crystal, space group, system, theory, remark, result
Al8P3As5, Amm2, -, GGA-PBEsol, -, volume 22.0 Å³/atom
ordered Hf0.5Zr0.5, "P-6m2, #187", +3% (0001) biaxial strain, GGA-PBEsol, -, lattice constant a 3.263 Å; lattice constant c 4.952 Å; density 9.811 g/cm³; mean distance to the nearest neighbour 3.111 Å; shortest distance from Zr to its first shell of neighbours 3.111 Å; longest distance from Zr to its first shell of neighbours 3.263 Å
MnAuFeO4, Pnma, -, r²SCAN, -, net magnetic moment 1.14 μB/atom
Zr2Pt3S2Se8, "P-3m1, #164", under uniaxial strain of +3.6% in the [11-20] direction, GFN1-xTB (tight binding), doubtful: it relaxed to a cell whose proportions differ from the given one's by over 8%, volume 20.2 Å³/atom
NaLaHf2O6, "Amm2, #38", initial space group Cm, GGA-PBEsol, doubtful: it includes the strain energy of another functional's geometry, energy relative to the Amm2 structure 0.03 meV/atom
cubic perovskite caesium cadmium fluoride, "Pm-3m, #221", under uniaxial strain of +2.4% in the [001] direction, r²SCAN, -, "energy relative to the unstrained cell 2.553 meV/atom; uniaxial stress, positive in tension 2.106 GPa"
chromic chloride (CrCl3), -, nanosheet, HSE03, -, ionization energy 8.50 eV
SnGe3, P-3m1, +3% biaxial strain in the (0001) plane, GFN1-xTB (tight binding), -, "energy relative to the unstrained cell 14.92 meV/atom; mean in-plane stress, positive in tension 2.972 GPa"